* Lu$_4$S$_5$O (No. 5): PBEsol calculated E$_g$^dir 2.357 eV